Computed values

HSE06 ΔSCF on r2SCAN+rVV10 geometries run on bare (101) surface of anatase TiO2, surface Ti atom (bonded to 5 O, and to N of the adsorbate; 0.3 Å below the adsorbate-free surface's top heavy atom) beside the adsorbed product of the step Ta(NMe2)5 → Ta(NMe2)4* + NMe2*, coverage 0.86 per nm² (remark: its lab check passed, but had no case like this; the product may have lower forms; less sure, as electrons probably drifted into a level that the hole pulls down; less sure for a transition metal in a compound) finished: Ti 2p3/2 binding energy shift relative to the substrate peak = -0.85 eV
RPBE ΔSCF on r2SCAN+rVV10 geometries run on pristine (001) facet of C54-type TiSi2, surface Ti atom (bonded to 8 Si, and to O and C of the adsorbate; level with the adsorbate-free surface's top heavy atom) beside reacted W(CO)6 (split into C6O5W (on Si and Ti) and O (on Si and Ti)), coverage 0.64 per nm² (remark: its lab check passed, but had no case like this; the thin slab distorts; the surface is metastable, as it has a lower form; other products may be lower) finished: Ti 2p3/2 binding energy shift relative to the substrate peak = 0.64 eV
r2SCAN ΔSCF on r2SCAN+rVV10 geometries run on clean TiN(100) slab, surface Ti atom (bonded to 5 N, and to C of the adsorbate; 0.1 Å above the adsorbate-free surface's top heavy atom) beside the adsorbed product of the step AlMe2(OiPr) → AlMe(OiPr)* + Me*, coverage 0.86 per nm² (remark: its lab check passed, but had no case like this; the program warned about the relaxation's electronic state; the product may have lower forms) finished: Ti 2p3/2 binding energy shift relative to the substrate peak = 0.33 eV, Ti 2p3/2 XPS shift due to initial-state effects, measured from the substrate's own peak = 0.36 eV, ΔBE_final(Ti 2p3/2) vs. substrate peak = -0.03 eV
PBEsol ΔSCF on r2SCAN+rVV10 geometries run on beta-Si3N4 (0001) (clean surface), Ti atom (in C6H18N3Ti; bonded to 3 N, and to 3 N of the surface) of reacted Ti(NMe2)4 (split into C6H18N3Ti (on N and Si) and C2H6N (on Si)), coverage 0.67 per nm² (remark: not checked against measurements; the surface is metastable, as it has a lower form; other products may be lower; less sure, as electrons probably drifted into a level that the hole pulls down; less sure for a transition metal in a compound) finished: core-level Ti 2p3/2 binding-energy shift (relative to Ti bonded to 4 N in gaseous Ti(NMe2)4) = 1.65 eV